Simulation summary

We ran PBEsol on Cd$_2$HgSe$_3$ (space group No. 119) and found that its ρ is 6.461 g cm⁻³, its mean nearest-neighbour distance is 2.636 Å, its a-axis length is 4.324 Å, its c-axis length is 18.21 Å and its mean distance d$_{avg}$ of the 4 nearest atoms from the Se site is 2.641 Å.
We ran PBEsol on In$_2$GaAsSb$_2$ (space group No. 44) (+1.2% (010) biaxial strain) (remark: without LO-TO splitting) and found that its highest-frequency Γ mode without LO–TO splitting is 215 cm-1.
When CoPtGeSi (space group No. 4) (ε_[100] = +2.4%, uniaxial) is calculated with r²SCAN, the N(E) within ~0.2 eV of E$_F$ is 0.433 states/eV per atom, the elastic strain energy is 2.545 meV per atom and the uniaxial stress (tension positive) is 2.574 GPa.
We ran PBE on ferroelectric LiNbO$_3$ (initial symmetry R3c) and found that its E$_f$ is -2.59 eV per atom. Experiment gives it a formation enthalpy of -1365.2 kJ/mol (hexagonal, 298 K).
When Cs$_2$AuPCl$_6$ (space group No. 123) is calculated with r²SCAN, the E$_f$ is -1.21 eV per atom.
We ran rigid-ion Morse (force field) on CoZnO2 (space group P3m1) (-1% biaxial strain in the (0001) plane) (remark: not the ground state) and found that its volume per atom is 11.7 Å3/atom.
When Na$_4$Zn$_2$CS$_2$ (space group No. 123) is calculated with PET-OMat-S (machine-learned potential), the volume per atom is 19.3 Å3/atom.
We ran PBE+D3(BJ) on BaK$_2$S$_2$ (space group No. 164) (remark: doubtful) and found that its hole effective mass m$_h$* harmonically averaged over directions is 2.630 mₑ.
When Pb$_3$ZrTi$_2$O$_9$ (space group No. 8) is calculated with LDA, the calculated band gap is 2.06 eV.
When BaSrTi$_2$O$_6$ (space group No. 25) (ε_[100] = +0.75%, uniaxial) is calculated with CHGNet 0.3.0 (machine-learned potential), the volume per atom is 13.0 Å3/atom.
When LiAuS2 (space group C2/c) is calculated with r²SCAN, the calculated band gap is 0.52 eV.
We ran PET-OMAD-S (machine-learned potential) on Cu$_2$Ga$_2$SSe$_3$ (space group No. 5) (remark: without LO-TO splitting) and found that its highest-frequency Γ mode without LO–TO splitting is 316 cm-1.
We ran LAK on Hf$_3$WC$_4$ (space group No. 221) and found that its N(E) within ~0.2 eV of E$_F$ is 0.258 states/eV per atom.
We ran rSCAN on NbV (space group No. 221) (remark: doubtful) and found that its largest local spin magnetic moment μ$_{spin}$ is 1.000 μ_B.
When Ti$_3$V$_2$Si$_3$ (space group No. 193) is calculated with PBE, the volume per atom is 14.4 Å3/atom.
When SnGe (space group P63mc) (-2.4% uniaxial strain along [0001]) is calculated with GFN1-xTB (tight binding) (remark: without LO-TO splitting), the highest-frequency Γ mode without LO–TO splitting is 237 cm-1.
When L10 PtNi (space group P4/mmm) is calculated with AM05, the volume per atom is 12.7 Å3/atom.
We ran PBEsol on Sb$_5$Sn (space group No. 155) and found that its volume per atom is 26.5 Å3/atom.
When Sc2TaNbN4 (space group P3m1) (at 5 GPa) is calculated with PBE, the volume per atom is 10.8 Å3/atom.
We ran PBE on B2 RuAl (remark: without LO-TO splitting) and found that its highest-frequency Γ mode without LO–TO splitting is 309 cm-1.
When Al$_2$TaNbO$_8$ (space group No. 8) is calculated with PBEsol, the calculated band gap is 3.67 eV.
We ran PET-OMat-S (machine-learned potential) on SnSi$_5$Ge$_6$ (space group No. 6) and found that its E$_f$ is 0.05 eV per atom.
We ran PBEsol on CaCu5-type YCo$_5$ and found that its E$_f$ is -0.09 eV per atom.
We ran PET-OMat-S (machine-learned potential) on Mg2ScTa (space group Pmm2) (remark: without LO-TO splitting) and found that its highest-frequency Γ mode without LO–TO splitting is 305 cm-1.